Simulation summary

| crystal | case | theory | remark | result |
|---|---|---|---|---|
| OH⁻ attack on a SiF3-OSi(OSiH3)3 cluster representing SiO2 with Si–O bond rupture in aqueous medium | associative attack at 1 molar etchant, with 3 more water molecules included explicitly | r2SCAN-D4/SMD//B3LYP-D4 | this method missed its lab check; no saddle was found, so a constrained structure stands in for it | Gibbs free energy of the first transition state (Si-O bond formation and H transfer) relative to the separated reactants at 25 °C 31.5 kJ mol⁻¹ |
| aqueous oxidation of the Si-Si bond of Si(AsH2)(SiH3)(OH)-SiH3 (a cluster model of silicon with arsenic) by H2O2 | reactants plus 3 explicit H2O, etchant conc. 1 M, multistep oxidative route | ωB97M-V/SMD//B3LYP-D4 | this method missed its lab check; in ωB97M-V/SMD it lies below a neighboring minimum, so is no barrier from that side | Gibbs free energy of the first transition state (Si-O bond formation and H transfer) relative to the separated reactants at 25 °C 69.5 kJ mol⁻¹ |
| aqueous cleavage of the Hf-O bond of Hf(OH)3-OAl(OH)2(H2O) (a cluster model of doped or mixed HfO2) by H3PO4 | extra explicit waters: 3, etchant: 1 M, path: new group binds to the metal first | PBE0-D3(BJ)/SMD//B3LYP-D4 | this method missed its lab check; no saddle was found, so a constrained structure stands in for it; in ωB97M-V/SMD it lies below a neighboring minimum, so is no barrier from that side; includes the metal's uptake of water; the metal may hold too few waters; forms with a further bridge, which can be much lower, were left out | ΔG of TS1 for Hf-O bond formation at 25 °C with respect to the separate reactants -42.8 kJ mol⁻¹ |
| oxidation of the Ge–Si bond in the SiGe cluster model Ge(SiH3)2F-SiH3 by HO2⁻ in water | reactants plus 3 explicit H2O, etchant conc. 1 M, multistep oxidative route | ωB97M-V/SMD//B3LYP-D4 | this method missed its lab check; no saddle was found, so a constrained structure stands in for it | ΔG of TS1 for Si-O bond formation at 25 °C with respect to the separate reactants 18.9 kJ mol⁻¹ |
| Ge–Ge bond scission in the Ge model cluster Ge(GeH3)2(OH)–GeH3 by F⁻(aq) | with 3 extra water molecules treated explicitly, 1 mol L⁻¹ etchant, direct pathway involving no adduct | ωB97M-V/SMD//B3LYP-D4 | this method missed its lab check; no saddle was found, so a constrained structure stands in for it | Gibbs free energy of the first transition state (Ge-F bond formation and Ge-Ge bond cleavage) relative to the separated reactants at 25 °C 115.3 kJ mol⁻¹ |
| Si-N bond scission by aqueous H2SO4 in SiF3-N(SiH3)2 (a model cluster for Si3N4) | associative mechanism, 3 additional explicit waters, preformed etchant complex at 1 mol/L | r2SCAN-D4/SMD//B3LYP-D4 | this method missed its lab check; no saddle was found, so a constrained structure stands in for it | ΔG of TS1 for Si-O bond formation at 25 °C with respect to the separate reactants 51.0 kJ mol⁻¹ |
| F⁻-mediated hydrolysis of the Si–O linkage in the SiO2 model compound Si(OH)3-OSi(OH)3 under aqueous conditions | associative attack at 1 molar etchant, with 3 more water molecules included explicitly | ωB97M-V/SMD//B3LYP-D4 | this method missed its lab check; in ωB97M-V/SMD it lies below a neighboring minimum, so is no barrier from that side | Gibbs free energy of the first transition state (Si-O bond formation and H transfer) relative to the separated reactants at 25 °C 55.5 kJ mol⁻¹ |
| the aqueous cleavage of the Si-H bond of Si(OSiH3)3-H (a cluster model of silicon's native oxide) by F⁻ | 3 further explicit waters, etchant at 1 mol/L, associative path | ωB97M-V/SMD//B3LYP-D4 | this method missed its lab check; in ωB97M-V/SMD it lies below a neighboring minimum, so is no barrier from that side | ΔG of TS1 for Si-F bond formation at 25 °C with respect to the separate reactants 35.9 kJ mol⁻¹ |
| cleavage of the Ge–O bond by H3PO4 in water for the GeF3-OSiH3 cluster model of oxidized SiGe | associative attack at 1 molar etchant, with 3 more water molecules included explicitly | r2SCAN-D4/SMD//B3LYP-D4 | this method missed its lab check; no saddle was found, so a constrained structure stands in for it | Gibbs free energy of the first transition state (Ge-O bond formation and H transfer) relative to the separated reactants at 25 °C 29.9 kJ mol⁻¹ |
| aqueous oxidation of the Si-H bond of Si-H at a corner of a ten-atom cage cut from silicon and capped with H, as on a (111) face (a cluster model of silicon) by H2O2 | reactants plus 3 explicit H2O, etchant conc. 1 M, multistep oxidative route | ωB97M-V/SMD//B3LYP-D4 | this method missed its lab check; in ωB97M-V/SMD it lies below a neighboring minimum, so is no barrier from that side | ΔG‡(TS1) relative to separated reactants (Si–O formation + 2 H transfers, 25 °C) 105.2 kJ mol⁻¹ |
| OH⁻ attack on Si(GeH3)2F–H (molecular model of SiGe) in water with rupture of the Si–H bond | associative attack at 1 molar etchant, with 3 more water molecules included explicitly | PBE0-D3(BJ)/SMD//B3LYP-D4 | this method missed its lab check; in ωB97M-V/SMD it lies below a neighboring minimum, so is no barrier from that side | ΔG‡(TS1) relative to separated reactants (Si–O formation + 2 H transfers, 25 °C) 35.0 kJ mol⁻¹ |
| aqueous-phase reaction of F⁻ with Si(GeH3)F2-H (SiGe cluster model) that breaks the Si-H bond | associative attack at 1 molar etchant, with 3 more water molecules included explicitly | LC-ωPBE-D3(BJ)/SMD//B3LYP-D4 | this method missed its lab check; no saddle was found, so a constrained structure stands in for it; in ωB97M-V/SMD it lies below a neighboring minimum, so is no barrier from that side | ΔG of TS1 for Si-F bond formation at 25 °C with respect to the separate reactants 34.3 kJ mol⁻¹ |